- diamond cubic silicon, (Nᵢ + Bi_Si) complex, charge +1, Cs symmetry, local vibrational mode: the highest of 3: DFT-r2SCAN isotopic shift in harmonic frequency on replacing the defect's ¹⁴N with ¹⁵N -24.9 1/cm
- monoclinic hafnium oxide, Hᵢ, charge -1, C1 symmetry, local vibrational mode: the 2nd highest of 3: DFT-r2SCAN deuterium isotopic shift Δν in the harmonic approximation (D substituted for the defect H) -394.6 1/cm, harmonic isotopic frequency ratio ω_H/ωD (D substituted for the H atom of the defect) 1.392
- 4H-silicon carbide (P6₃mc), (Oᵢ + Si_C) complex, 4H polytype, charge 0, C1 symmetry, local vibrational mode: the highest of 3 found about its light atoms, an asymmetric Si-O-Si stretch: DFT-r2SCAN (remark: the structure changed as it relaxed) harmonic ¹⁶O → ¹⁸O isotope shift for the defect O atom -51.5 1/cm, harmonic vibrational frequency shift on substituting ³⁰Si for the defect's ²⁸Si -3.2 1/cm, change in harmonic wavenumber when one silicon-28 atom 1.58 Å from the defect's oxygen is replaced by silicon-30 -4.2 1/cm
- quartz (silica) (P3₂21), (C_Si + Al_Si) complex, charge 0, C1 symmetry, local vibrational mode: the highest of 2, mainly a stretch of O-C: DFT-r2SCAN (remark: its lab check passed, but had no case like this) ¹²C→¹³C isotope shift of the harmonic frequency for the defect's C atom -42.2 1/cm, change in harmonic vibrational frequency on ¹⁸O labelling of one ¹⁶O lying 1.24 Å from the C of the defect -26.4 1/cm